DFT results

With harmonic transition-state theory on rev-vdW-DF2, we obtain for scission of a ring bond in cyclo[CCCHCHCH]*, yielding CCHCHCHC*, on Ru(10-11) (remark: this method missed its lab check on barriers; no saddle, as the path falls straight to the products) a log10 of the forward rate constant in s⁻¹ (200 °C) of 6.5, a log10 of the forward rate constant in s⁻¹ (300 °C) of 7.9, a log10 of the forward rate constant in s⁻¹ (400 °C) of 8.8 and a log10 of the backward rate constant in s⁻¹ (300 °C) of -1.0. With harmonic transition-state theory on rev-vdW-DF2, we obtain for RuCl4(a) → RuCl3(a) + Cl(a) on the (110) face of CsCl-prototype RuSi terminated by both Ru and Si (remark: this method missed its lab check on barriers; further bonds break past the saddle) a log10 of the forward rate constant in s⁻¹ (200 °C) of 9.5, a log10 of the forward rate constant in s⁻¹ (300 °C) of 10.1, a log10 of the forward rate constant in s⁻¹ (400 °C) of 10.6, a log10 of the backward rate constant in s⁻¹ (300 °C, per site at unit coverages) of 9.7 and a log10 of the reaction probability per collision from the gas (300 °C) of 0.0. With harmonic transition-state theory on rev-vdW-DF2, we obtain for the Ir(CO)* → Ir* + CO* step on aluminum/iridium-terminated IrAl(110) (remark: this method missed its lab check on barriers) a log10 of the forward rate constant in s⁻¹ (200 °C) of 5.6, a log10 of the forward rate constant in s⁻¹ (300 °C) of 6.8, a log10 of the forward rate constant in s⁻¹ (400 °C) of 7.7 and a log10 of the backward rate constant in s⁻¹ (300 °C, per site at unit coverages) of 8.3. Calculations on Al(CH3)3* → Al(CH3)2* + CH3* on Rh(111) with harmonic transition-state theory on r²SCAN+rVV10//rev-vdW-DF2 (remark: the same calculation in rev-vdW-DF2 missed its lab check on barriers; the slab's lower magnetic state isn't used) yield a log10 of the forward rate constant in s⁻¹ (200 °C) of 12.2, a log10 of the forward rate constant in s⁻¹ (300 °C) of 12.2, a log10 of the forward rate constant in s⁻¹ (400 °C) of 12.2, a log10 of the backward rate constant in s⁻¹ (300 °C, per site at unit coverages) of 9.6 and a log10 of the reaction probability per collision from the gas (300 °C) of 0.0. Calculations on the reaction Ti(HN(CH3)2)(N(CH3)2)2(NH2)(Cp)* → Ti(N(CH3)2)2(NH2)(Cp)* + HN(CH3)2* on N/Ti-terminated TiN(100) with harmonic transition-state theory on RPBE//rev-vdW-DF2 yield a log10 of the forward rate constant in s⁻¹ (200 °C) of 13.0, a log10 of the forward rate constant in s⁻¹ (300 °C) of 13.1, a log10 of the forward rate constant in s⁻¹ (400 °C) of 13.1 and a log10 of the backward rate constant in s⁻¹ (300 °C, per site at unit coverages) of -0.6. With harmonic transition-state theory on rev-vdW-DF2, we obtain for the reaction Mo(acac)* → Mo* + acac* on Mo(321) (acac: acetylacetonate) (remark: this method missed its lab check on barriers) a log10 of the forward rate constant in s⁻¹ (200 °C) of 7.7, a log10 of the forward rate constant in s⁻¹ (300 °C) of 8.7, a log10 of the forward rate constant in s⁻¹ (400 °C) of 9.5 and a log10 of the backward rate constant in s⁻¹ (300 °C, per site at unit coverages) of 8.6. With harmonic transition-state theory on optB88-vdW//rev-vdW-DF2, we obtain for the surface reaction NiCl(ads) → Ni(ads) + Cl(ads) on Ni/Si-terminated NiSi(111) (remark: the same calculation in rev-vdW-DF2 missed its lab check on barriers; the saddle has no imaginary mode on a rigid slab; the surface itself rearranges; the barrier may be too low, as DFT didn't follow the whole path) a log10 of the forward rate constant in s⁻¹ (200 °C) of 6.0, a log10 of the forward rate constant in s⁻¹ (300 °C) of 7.2, a log10 of the forward rate constant in s⁻¹ (400 °C) of 8.0 and a log10 of the backward rate constant in s⁻¹ (300 °C, per site at unit coverages) of 5.5. Calculations on AlH* + * → Al* + H* on Ir(111), with * a surface site with harmonic transition-state theory on r²SCAN+rVV10//rev-vdW-DF2 (remark: the same calculation in rev-vdW-DF2 missed its lab check on barriers; an earlier saddle may be higher) yield a log10 of the forward rate constant in s⁻¹ (200 °C) of 11.8, a log10 of the forward rate constant in s⁻¹ (300 °C) of 12.0, a log10 of the forward rate constant in s⁻¹ (400 °C) of 12.2 and a log10 of the backward rate constant in s⁻¹ (300 °C, per site at unit coverages) of 11.7. With harmonic transition-state theory on RPBE//rev-vdW-DF2, we obtain for the reaction H2* → 2 H* on Al-terminated RuAl(100) precovered with 1.9 tmm per nm² (1.07 nm² cell, tmm: trimethylenemethane) a log10 of the forward rate constant in s⁻¹ (200 °C) of 0.9, a log10 of the forward rate constant in s⁻¹ (300 °C) of 2.4, a log10 of the forward rate constant in s⁻¹ (400 °C) of 3.5, a log10 of the backward rate constant in s⁻¹ (300 °C, per site at unit coverages) of 2.8 and a log10 of the reaction probability per collision from the gas (300 °C, if the layer doesn't block it) of -10.0. With harmonic transition-state theory on rev-vdW-DF2, we obtain for the surface reaction Mo(CO)3(ad) → Mo(CO)2(ad) + CO(ad) on Si-terminated MoSi2(10-11) (hexagonal phase) (remark: this method missed its lab check on barriers; no saddle, and the path may rise further) a log10 of the forward rate constant in s⁻¹ (200 °C) of 7.8, a log10 of the forward rate constant in s⁻¹ (300 °C) of 8.8 and a log10 of the forward rate constant in s⁻¹ (400 °C) of 9.4. With harmonic transition-state theory on RPBE//rev-vdW-DF2, we obtain for the reaction cyclo[CH(Si)CHCHCHCH]* → (Cp)* + Si* on Si-terminated C49-TiSi2(021) (axes a < c < b) a log10 of the forward rate constant in s⁻¹ (200 °C) of 3.7, a log10 of the forward rate constant in s⁻¹ (300 °C) of 5.2, a log10 of the forward rate constant in s⁻¹ (400 °C) of 6.3 and a log10 of the backward rate constant in s⁻¹ (300 °C, per site at unit coverages) of 8.9. Calculations on dissociation of adsorbed OSiO into adsorbed SiO and an adsorbed O atom on Si-terminated MnP-type RhSi(011) (axes b < a < c) with harmonic transition-state theory on rev-vdW-DF2 (remark: this method missed its lab check on barriers) yield a log10 of the forward rate constant in s⁻¹ (200 °C) of -0.2, a log10 of the forward rate constant in s⁻¹ (300 °C) of 2.2, a log10 of the forward rate constant in s⁻¹ (400 °C) of 3.8 and a log10 of the backward rate constant in s⁻¹ (300 °C, per site at unit coverages) of 12.2.